First-principles data

HSE06 predicts that interstitial Co in rutile germanium dioxide (No. 136) (Δμi = 0 for all elements, relative to the elemental phases) (remark: a lower state may be missing; a hybrid suits this metal reservoir poorly; not checked against measurements) has an E_form (EF at midgap) of 1.19 eV, a lowest-formation-energy charge state at midgap of 2 e, a formation energy in the +3 charge state with the Fermi level at the valence band maximum of -4.04 eV, a formation energy in the +2 charge state with the Fermi level at the valence band maximum of -2.59 eV and a formation energy in the +1 charge state with the Fermi level at the valence band maximum of 0.40 eV.
HSE06-D3(BJ)//r2SCAN+rVV10 gives the etch step (*O)2Si(CH3)2 + HF(g) + NH3(g) → (*O)SiF(CH3)2 + *OH + NH3(g) (HF breaking the Si-O back bond, with NH3 as the proton's relay) on a-SiO2 with 4.1 Si-CH3 groups/nm² (at the Si atom initially bonded to two O (1.64, 1.65 Å) and two C (1.84, 1.85 Å), 1.64 Å bond cleaved, 1.45 nm² surface cell) (remark: not checked against measurements; one patch of a glass that a learned potential made; one site of one small amorphous model) an energy of co-adsorption of both molecules prior to reaction (exothermic negative) of -1.21 eV and an energy of the separated products relative to the separated reactants for the best site found of -1.21 eV.
PBE0-D3(BJ)/SMD//B3LYP-D4 predicts that the SnF3-NHSn(OH)3 + HCl reaction in water (Sn–N cleavage, cluster model of an oxidized Sn nitride surface) (extra explicit H2O: 3, etchant: 1 mol/L, preassociated, pathway: metal binds incoming ligand first) (remark: this method missed its lab check; the change with temperature is unreliable; rough, as its top isn't a saddle; the metal has fewer neighbors than in many solids, so may react far more easily than its film; the metal may hold too few waters; ωB97M-V's barriers on metals are below measured ones; forms with a further bridge, which can be much lower, were left out) has a per-bond log10 TST rate (rate in s⁻¹) for 1 M preassociated etchant at T = 80 °C of -0.5.
r²SCAN predicts that an O atom (bonded to 3 In; to 4 In without the defect; 2.87 Å from the defect) at interstitial H (charge -1; as a hydroxyl; nearest metals In at 2.6 Å, In at 2.6 Å, In at 2.7 Å, Zn at 2.9 Å and In at 2.9 Å) in indium zinc oxide (amorphous, 5 In per 1 Zn) (remark: such values missed their lab check; a learned potential made the glass; it may ionize in a larger cell; metals trap two of the electrons, and in HSE06 such forms are almost never as stable as charge +1; includes a lasting rearrangement of the glass) has a C_Q(¹⁷O) of 4.62 MHz and a quadrupole asymmetry parameter η of 0.14.
r2SCAN ΔSCF on r2SCAN+rVV10 geometries gives a C atom (bonded to 3 H and N; one of 8 alike) of intact adsorbed Ti(NMe2)4 on a-Si3N4 with 4.3 NH2/nm² and 4.3 NH/nm² (adsorbed at an areal density of 0.86/nm²) (remark: not checked against measurements; one small patch, and a learned potential made the glass; the surface is metastable, as it has a lower form; partly dissociated, with a bond stretched by over 18%; a bond of the surface opens) a C 1s BE shift, ref. C bonded to 3 H and N in gaseous Ti(NMe2)4, averaged over 8 such atoms of -0.82 eV, an initial-state part of the C 1s shift (relative to C bonded to 3 H and N in gaseous Ti(NMe2)4, a mean over 8 such atoms) of 0.19 eV and a final-state (screening) part of the C 1s shift (relative to C bonded to 3 H and N in gaseous Ti(NMe2)4, a mean over 8 such atoms) of -1.01 eV.
LAK on r2SCAN geometries predicts that an O atom (bonded to 3 In and 1 Ga; 3.31 Å from the defect) at an O vacancy holding two H (charge 0; as two H on metals; the missing O was bonded to 1 In and 2 Zn; nearest metals Zn at 2.0 Å, In at 2.0 Å, Zn at 2.3 Å, In at 3.2 Å and Ga at 3.5 Å) in a-InGaZnO (In:Ga:Zn = 3:1:2) (remark: such values missed their lab check; a learned potential made the glass) has a C_Q(¹⁷O) of -1.23 MHz.
r2SCAN on r2SCAN+rVV10 geometries gives a surface Pd atom (bonded to H and 9 Pd, and to Si of the adsorbate; 0.1 Å above the adsorbate-free surface's top heavy atom) beside reacted SiH2I2 (split into SiH (on Pd), H (on Pd) and 2 × I (on Pd)) on pristine Pd(111) (adsorbed at an areal density of 0.95/nm²) (remark: other products may be lower) a ground-state partial charge on Pd from Bader analysis of -0.30 e and a Q_Bader of Pd (final state, incl. core-hole charge) of -0.03 e.
r2SCAN+rVV10//rev-vdW-DF2 gives CH3CH2OH(a) → CH2CH2OH(a) + H(a) on the Ir(111) surface with a preadsorbed chlorine density of 7.8 atoms/nm² (in-plane cell area 1.03 nm²) (remark: the same calculation in rev-vdW-DF2 missed its lab check on clean surfaces' barriers; the barrier may be too high, as the path starts above the reactants' lowest state; the search may have missed a lower arrangement of the layer) an energy of the activated complex relative to the reactant in the gas phase of 0.44 eV and a transition-state destabilisation relative to the clean surface, both energies referenced to the gas (positive = less stable) of 0.89 eV.
LAK with a full core hole on r2SCAN geometries gives an O atom (of a hydroxyl; neighbours Zn at 1.91 Å (which has 3 O), Ga at 1.95 Å (4 O); H at 0.972 Å; 0.97 Å from the defect) at interstitial H (charge +1; as a hydroxyl; nearest metals Zn at 2.4 Å, Ga at 2.5 Å, Zn at 2.7 Å, Zn at 3.3 Å and Zn at 3.3 Å) in low-density a-InGaZnO4 (ρ = 4.75 g/cm³) (1 eV broadening, energies calibrated against the measured ZnO peak) (remark: not checked against measurements; a learned potential made the glass; includes a lasting rearrangement of the glass) a X-ray absorption cross-section σ at O K-edge peak 1 of 2 of 1.60 Mb and a σ_abs at O K-edge peak 2 of 2 of 0.47 Mb.
DD-r2SCAN gives the N-C pair (N_Si–C_i) in diamond cubic silicon (No. 227) (overall spin moment 1 μB when the defect charge is 0, 0 μB when it is -1) (remark: such values missed their lab check) an emission linewidth at 0 K for hole capture by the -1 charge state of 0.17 eV.
RPBE on r2SCAN geometries gives an additional beryllium atom in the amorphous WSi2 matrix (seeded in the largest open-volume sites and relaxed, site-averaged) (remark: the same calculation in r2SCAN missed its lab check; a learned potential made the glass; the glass settled further at some sites; single hops understate the barrier to diffusion) a lowest barrier for a single hop of 0.66 eV and a solution energy at the easiest hop's saddle against bulk Be of 0.59 eV.
HSE06 gives an N dangling bond (backed by three Si) with added F near the interface of Si3N4 on Si(111) (5.1 Å into the amorphous Si3N4 from interface 1) (remark: one site in one model; the site was built around H, so may be tight; a lower structure may be missing; not checked against measurements) a passivation energy relative to F2 molecules (negative if exothermic) with the Fermi level at Si midgap of 0.64 eV and a reaction energy for passivation by HF with release of 1/2 H2 (EF at Si mid-gap, negative = exothermic) of 3.54 eV.
PBEsol on rescaled r2SCAN geometries gives the bound N–vacancy pair, with the vacancy on the Si site, in cubic nickel disilicide (NiSi2) (No. 225) (remark: not checked against measurements) a base-10 logarithm of the number of vacancies per host atom needed to bind half of the nitrogen atoms at 100 °C of -3.9, a base-10 logarithm of the number of vacancies per host atom needed to bind half of the nitrogen atoms at 400 °C of -2.3 and a base-10 logarithm of the number of vacancies per host atom needed to bind half of the nitrogen atoms at 800 °C of -1.6.
LDA predicts that a perovskite-type BaTiO3/BaZrO3 superlattice with (111) interfaces (R-3m symmetry, alternating blocks of 2 and 2 cation planes, mechanically free) (remark: not checked against measurements) has a calculated band gap of 2.3 eV.
HSE06 predicts that an Ag-on-Zr substitution in monoclinic zirconia (charge +2, spin 1/2, about C1 symmetry, nucleus: O with 1 Ag at 2.02 Å and 2 Zr at 2.18 to 2.26 Å, 2.63 Å from the atom with the most spin) (remark: a lower, rearranged state exists) has a spin-up minus spin-down p occupation in the atom's PAW sphere of 0.043 electrons.
r²SCAN predicts that a Sn-on-Si substitution in hexagonal titanium silicon carbide (Ti3SiC2) (No. 194) (remark: not checked against measurements) has a heat of solution of tin (references: bulk Sn and bulk Si) of 0.42 eV.